Simulation summary

1. In₇TlAg₅ (0 1 0) in Imm2: r²SCAN surface energy 0.51 J m⁻²
2. CdMg₄Se₅ (1 3 0) in Cmc2₁: r2SCAN+rVV10 surface energy 0.57 J m⁻²
3. Tl₃Dy (1 0 0) in Pm3̄m: r²SCAN surface energy 0.70 J m⁻²
4. Co₂Ti₃ (0 0 1) in P4/mmm: r²SCAN surface energy 1.82 J m⁻²